* W2ReB2C2 [P63mc]: r2SCAN net magnetic moment μ 0.00 Bohr magnetons per atom